Calculated properties

Task: estimate the optB88-vdW result for ReS4V (No. 164) ((0001) plane strained biaxially by +1.5%).
Answer: net magnetic moment 0.1 μB per atom

Q: What does DFT (PBEsol) give for A15 Cr3Ge?
A: The volume is 12 Å³ per atom.